Calculated properties

PET-OMat-S+D3(BJ) (machine-learned potential) gives GaInTe2 (P3m1, #156) (-1.2% (0001) biaxial strain) an atomic volume of 32 Å³/atom.
TASK predicts that ScSH (P-6m2) has a computed energy gap of 1.6 eV.
PET-OMAD-S (machine-learned potential) predicts that AlB2-type B2Nb (P6/mmm, #191) (-1.6% (10-10) biaxial strain) has an E(ε) − E(0) of 7.924 meV/atom and a mean in-plane stress (negative in compression) of -9.381 GPa.
HSE predicts that Al6P4AsSb (P3m1) has a ΔHf of -0.6 eV atom⁻¹.
r²SCAN gives Al4AuZn (I41/amd, #141) (cell parameters taken from NiZnAl4) a mean nearest-neighbour distance of 2.482 Å and a mean distance d_avg of the 8 nearest atoms from the Au site of 2.524 Å.
r²SCAN gives AsIn4N2P (I-42m, #121) a cell parameter a of 5.507 Å, a c of 10.95 Å, a theoretical density of 5.931 g/cc and a mean nearest-neighbour distance of 2.317 Å.
GGA-PBEsol predicts that BaCuZn2 (R-3m, #166) has a compression modulus of 48 GPa.
DFT-LDA gives Ne (Pm-3n, #223) (remark: without LO-TO splitting) a highest Γ-point phonon frequency of 203 1/cm.